crystal & system & method & remark & result \\
\hline
vacuum-separated HfO$_{2}$ (001) slab containing 6 cation layers and constructed from the monoclinic structure (space group P21/c) & 2×1 cell, bare, doped with 2 N for O and 1 O vacancy per 53 Å² cell, dopants in the outermost cation layer & LDA on r²SCAN+rVV10 geometries & not checked against measurements & ΔE$_{sol}$ (reactant NH$_{3}$, product H$_{2}$O) 2.394 eV per N; doping-induced change in the vacuum level difference (dopant-side surface minus opposite surface) -0.09 eV \\
free-standing (100) slab of polar orthorhombic (Pca21) Hf$_{0.5}$Zr$_{0.5}$O$_{2}$ with 6 cation layers & polar axis c, Hf and Zr in alternate planes, 1×2 cell, bare, doped with 2 N for O and 1 O vacancy per 51 Å² cell, dopants in the second cation layer at the face with the lower vacuum level before doping & r²SCAN+rVV10 & not checked against measurements & ΔE$_{sol}$ (reactant NH$_{3}$, product H$_{2}$O) 3.152 eV per N; doping-induced shift in the vacuum-level offset (high-E$_{vac}$ side minus low-E$_{vac}$ side, as assigned before doping) -0.20 eV \\
a free-standing (100) film of 6 cation layers cut from polar orthorhombic (Pca21) ZrO2 & polar axis c, 1×2 cell, bare, doped with 2 N for O and 1 O vacancy per 51 Å² cell, dopants in the second cation layer & LDA on r²SCAN+rVV10 geometries & not checked against measurements; the doped film is only metastable & ΔE$_{sol}$ (reactant NH$_{3}$, product H$_{2}$O) 2.853 eV per N; doping-induced change in the vacuum level difference (dopant-side surface minus opposite surface) 0.16 eV \\